At the r2SCAN + dilute-defect thermodynamics with r2SCAN vibrations level, Mo on Si's site in MoSi2 (I4/mmm) (remark: not checked against measurements; may not be converged with the cell's size) shows a log10 of the equilibrium concentration per lattice site at 400 °C (stoichiometric crystal) of -35.3, a log10 of the equilibrium concentration per lattice site at 400 °C (0.2 at.% excess Mo) of -2.7 and a log10 of the equilibrium concentration per lattice site at 400 °C (0.2 at.% excess Si) of -57.4.